{"compound": "Ru", "space_group": "#194", "system": "atomic silicon adsorbed on the (0001) surface, unreconstructed, B step (close-packed, triangular microfacet) on vicinal (01-19), mean terrace width 10.5 Å, alternating A and B steps, one Si per 8.1 Å of step, Si at the step bonded to 1 Ru of the step foot, 2 Ru of the terrace and 2 Ru of the step edge", "method": "RPBE on rescaled PBEsol geometries", "remark": "not checked against measurements", "E − E(most stable terrace site) [eV]": -0.68}
{"compound": "Mo", "space_group": "Im-3m", "system": "adsorbed atomic P on the (110) surface, unreconstructed, with the step along [1-11], on the vicinal (5 4 -1) surface with terraces 11.5 Å wide, one P per 8.1 Å of step, with P at the step, bonded to 2 Mo of the step's foot, 1 Mo of the terrace and 1 Mo of the step's edge", "method": "DFT-PBEsol", "remark": "not checked against measurements", "E − E(most stable terrace site) [eV]": -0.38}